optB88-vdW gives ordered In0.5GaAl0.5Se3 (R3) (remark: doubtful) a density of states within about 0.2 eV of the Fermi energy of 0.013 states/eV per atom.
GGA-PBEsol predicts that CoZrNi2Si4 (Pm) (on the lattice of CoPtNi2Si4) has a density of states within about 0.2 eV of the Fermi energy of 0.373 states/eV per atom.
LDA gives body-centered cubic titanium a density of states within about 0.2 eV of the Fermi energy of 2.019 states/eV per atom and an average Fermi velocity of 3.298 10⁵ m/s.
PBE+D3(BJ) gives PtSn2Te6 (P-3m1) (remark: doubtful) a density of states within about 0.2 eV of the Fermi energy of 0.498 states/eV per atom.